Calculated properties

Nb on Mo's site beside Cl on S's site in free-standing monolayer 2H-MoS2
functional: HSE06
remark: such sites, shapes and spins missed their lab check
distance from the Nb atom to its nearest neighbour, S (charge 0): 2.42 Å
Bader charge of the Nb atom (charge 0): 1.70 e
distance from the Cl atom to its nearest neighbour, Mo (charge 0): 2.46 Å
Bader charge of the Cl atom (charge 0): -0.54 e
net spin moment (charge -1): 1 μB
distance from the Nb atom to its nearest neighbour, S (charge -1): 2.43 Å